| formula | symmetry | theory | result |
|---|---|---|---|
| SrYb$_2$(PO$_4$)$_2$·2H$_2$O | C2/m, #12 | DFT-r2SCAN | electric field gradient V$_{zz}$ at Sr -8.28 ×10²¹ V/m²; EFG asymmetry parameter η at the Sr site 0.47; Sr quadrupolar coupling magnitude 61.0 MHz; highest zero-field quadrupole resonance frequency of the Sr nuclei 9.99 MHz; electric field gradient V$_{zz}$ at P 1.83 ×10²¹ V/m²; EFG asymmetry parameter η at the P site 0.05 |
| Ag$_4$Te$_3$ | Fd$\bar{3}$m, #227 | r2SCAN+rVV10 | electric field gradient V$_{zz}$ at Ag -6.64 ×10²¹ V/m²; EFG asymmetry parameter η at the Ag site 0.00 |